Computed values

* clean TiN (100) facet, reaction [C7H8N]* + MoCl5 → Cl* + [C7H8N]MoCl4* at a full inhibitor layer of p-toluidine (bound by toluidine → C7H8N* + ½ H2; 5.6 per nm²), less one molecule per cell,, A = 1.78 nm², P = 10 Pa: transition-state theory on rev-vdW-DF2//r2SCAN+rVV10 (remark: not checked against measurements; each molecule is taken to wait as the bound ion; from a constrained structure, not a true saddle; the adsorbed precursor is ionized, so this holds only at about one per cell; the top may be a constrained point on the way into the layer; the top of the way in, as none of the reaction's own was located; with estimated vibrations) Arrhenius activation energy of the reaction from the adsorbed state (400 °C) 2.22 eV, log10 of the rate constant of the reaction from the adsorbed state in s⁻¹ (400 °C) -5.4, log10 of the forward rate per site in s⁻¹, ignoring the reverse reaction (400 °C) -11.1
* clean W(110) surface, reaction Mo(NMe2)4 → C8H23MoN4* + H* (by C-H scission; Mo(NMe2)4 = tetrakis(dimethylamido)molybdenum) at a full inhibitor layer of aniline (bound by aniline → C6H6N* + ½ H2; 2.7 per nm²), less one molecule per cell,, A = 1.48 nm², P = 10 Pa: transition-state theory on r2SCAN+rVV10 (remark: not checked against measurements; an unconfirmed saddle; its electronic state is in doubt; with estimated vibrations) Arrhenius activation energy of the reaction from the adsorbed state (250 °C) 0.47 eV, log10 of the prefactor of the reaction from the adsorbed state in s⁻¹ (250 °C) 8.6, log10 of the rate constant of the reaction from the adsorbed state in s⁻¹ (250 °C) 4.1
* a-SiO2 with a surface OH coverage of 4.1 per nm², reaction [C8H17O3P]H* + Ru(EtCp)2 → [C8H17O3P]Ru(EtCp)* + EtCpH (Ru(EtCp)2 = bis(ethylcyclopentadienyl)ruthenium) at a full inhibitor layer of octylphosphonic acid (bound by OctPO3H2 + OH* → PC8H18O3* + H2O; 4.1 per nm²), A = 1.45 nm², P = 10 Pa: transition-state theory on HSE06-D3(BJ)//r2SCAN+rVV10 (remark: not checked against measurements; from a constrained structure, not a true saddle; one patch of a glass that a learned potential made; the slab has a lower form; with estimated vibrations) Arrhenius activation energy of the reaction from the adsorbed state (250 °C) 6.00 eV, log10 of the rate constant of the reaction from the adsorbed state in s⁻¹ (250 °C) -46.8, log10 of the reaction probability per collision (250 °C) -59.9
* bare NiSi(010) surface, indexed in Pnma with b as the shortest axis, reaction [C4H9S]* + Ru(EtCp)2 → EtCp* + [C4H9S]Ru(EtCp) (Ru(EtCp)2 = bis(ethylcyclopentadienyl)ruthenium) at a full inhibitor layer of butanethiol (bound by BuSH → C4H9S* + H*; 4.4 per nm²), less one molecule per cell,, A = 1.13 nm², P = 10 Pa: transition-state theory on rev-vdW-DF2//r2SCAN+rVV10 (remark: not checked against measurements; from a constrained structure, not a true saddle; the reference layer relaxed to a lower form; the slab has a lower form; with estimated vibrations) Arrhenius activation energy of the reaction from the adsorbed state (250 °C) 3.46 eV, log10 of the rate constant of the reaction from the adsorbed state in s⁻¹ (250 °C) -20.3, log10 of the reaction probability per collision (250 °C) -34.1
* clean Cu(111) surface, reaction [C2H4S2]H* + Ru(EtCp)2 → [C2H4S2]Ru(EtCp)* + EtCpH (Ru(EtCp)2 = bis(ethylcyclopentadienyl)ruthenium) at a full inhibitor layer of 1,2-ethanedithiol (bound by ethanedithiol → C2H5S2* + ½ H2; 6.1 per nm²), less one molecule per cell,, A = 1.48 nm², P = 10 Pa: transition-state theory on r2SCAN+rVV10 (remark: not checked against measurements; a higher saddle may lie on the way; an unconfirmed saddle; the reference layer relaxed to a lower form; with estimated vibrations) Arrhenius activation energy of the reaction from the adsorbed state (250 °C) 1.28 eV, log10 of the prefactor of the reaction from the adsorbed state in s⁻¹ (250 °C) 13.9, log10 of the rate constant of the reaction from the adsorbed state in s⁻¹ (250 °C) 1.6, log10 of the reverse rate constant in s⁻¹ (250 °C) 2.1, log10 of the forward rate per site in s⁻¹, ignoring the reverse reaction (250 °C) -5.6
* (2×2)-O/Ru(0001) with 1/4 ML of O at hcp sites, reaction Ru(tmm)(CO)3 → C7H5O3Ru* + H* (by C-H scission, on the surface's metal atoms; Ru(tmm)(CO)3 = tricarbonyl(trimethylenemethane)ruthenium) at a full inhibitor layer of (dimethylamino)trimethylsilane (bound by SiMe3(NMe2) → SiC3H9* + C2H6N*; 1.1 per nm²), A = 1.76 nm², P = 10 Pa: transition-state theory on optB88-vdW//r2SCAN+rVV10 (remark: not checked against measurements; the inhibitors move aside, over an unknown barrier; with estimated vibrations) Arrhenius activation energy of the reaction from the adsorbed state (250 °C) 0.62 eV, log10 of the rate constant of the reaction from the adsorbed state in s⁻¹ (250 °C) 8.1, log10 of the reaction probability per collision (250 °C) -0.1
* a-HfO2 with a surface OH coverage of 6.7 per nm², reaction O-H* + Hf(NMe2)4 → O-Hf(NMe2)3* + HNMe2 (Hf(NMe2)4 = tetrakis(dimethylamido)hafnium) at a full inhibitor layer of (dimethylamino)dimethyl(3,3,3-trifluoropropyl)silane (bound by SiMe2(C2H4CF3)(NMe2) + H* → SiC5H10F3* + C2H7N; 1.7 per nm²), A = 1.19 nm², P = 10 Pa: transition-state theory on rev-vdW-DF2//r2SCAN+rVV10 (remark: not checked against measurements; a surface atom is drawn up, over an unknown barrier; from a constrained structure, not a true saddle; one patch of a glass that a learned potential made; the top may be a constrained point on the way into the layer; with estimated vibrations) Arrhenius activation energy of the reaction from the adsorbed state (250 °C) 0.98 eV, log10 of the rate constant of the reaction from the adsorbed state in s⁻¹ (250 °C) -0.1, log10 of the reverse rate constant in s⁻¹ (250 °C) 8.0, log10 of the reaction probability per collision (250 °C) -14.0
* Si(100)-(2×1), with one Cl on each dimer atom, reaction Cl* + Si3H8 → H* + SiH(SiH3)2Cl, 1.18 nm² cell, gas at 10 Pa: transition-state theory on HSE06-D3(BJ)//r2SCAN+rVV10 (remark: r2SCAN+rVV10 missed its lab check on sticking probabilities; with estimated vibrations) Arrhenius activation energy of the reaction from the adsorbed state (250 °C) 1.57 eV, log10 of the rate constant of the reaction from the adsorbed state in s⁻¹ (250 °C) -3.8, log10 of the reverse rate constant in s⁻¹ (250 °C) -2.8, log10 of the reaction probability per collision (250 °C) -17.0
* clean Co(0001) surface, reaction Ru(acac)2(CO)2 → C12H13O6Ru* + H* (by C-H scission; Ru(acac)2(CO)2 = bis(acetylacetonato)dicarbonylruthenium), A = 1.47 nm², P = 10 Pa: transition-state theory on r2SCAN+rVV10 (remark: this method missed its lab check on sticking probabilities; a higher saddle may lie on the way; an unconfirmed saddle; crowded by its periodic images; from a constrained structure, not a true saddle; the adsorbed molecule has a nearly broken bond) Arrhenius activation energy of the reaction from the adsorbed state (250 °C) 0.21 eV, log10 of the prefactor of the reaction from the adsorbed state in s⁻¹ (250 °C) 13.0, log10 of the rate constant of the reaction from the adsorbed state in s⁻¹ (250 °C) 11.0
* amorphous Al2O3 surface with 7.2 F atoms per nm², reaction Ru(PhEt)(Et-chd) → Ru(PhEt)* + Et-chd (Ru(PhEt)(Et-chd) = (1-ethyl-1,4-cyclohexadiene)(ethylbenzene)ruthenium), A = 1.11 nm², P = 10 Pa: transition-state theory on rev-vdW-DF2//r2SCAN+rVV10 (remark: this method missed its lab check on sticking probabilities; a higher saddle may lie on the way; a lower path may exist; crowded by its periodic images; one patch of a glass that a learned potential made; the saddle may be that of another motion; the slab has a lower form) Arrhenius activation energy of the reaction from the adsorbed state (250 °C) 2.25 eV, log10 of the rate constant of the reaction from the adsorbed state in s⁻¹ (250 °C) -6.1, log10 of the reverse rate constant in s⁻¹ (250 °C) 9.8, log10 of the reaction probability per collision (250 °C) -13.7
* amorphous Ta2O5 (4.7 OH nm⁻²) after the ligand exchange O-H* + RuCpEt(CO)2 → O-Ru(C5H5)(CO)2* + C2H6, reaction Ru(C5H5)(CO)2* + H2 → RuH(C5H5)(CO)2* + H* (with that H on an atom that held the fragment, and then RuC7H6O2 leaves to the gas), A = 1.27 nm², P = 10 Pa: transition-state theory on HSE06-D3(BJ)//r2SCAN+rVV10 (remark: not checked against measurements; one patch of a glass that a learned potential made; the slab has a lower form) Arrhenius activation energy of the reaction from the adsorbed state (250 °C) 1.30 eV, log10 of the rate constant of the reaction from the adsorbed state in s⁻¹ (250 °C) -0.9, log10 of the reverse rate constant in s⁻¹ (250 °C) -3.2, Arrhenius activation energy of desorption of the gaseous product (250 °C) 1.10 eV, log10 of the rate constant of desorption of the gaseous product in s⁻¹ (250 °C) 8.1, log10 of the reaction probability per collision (250 °C) -13.9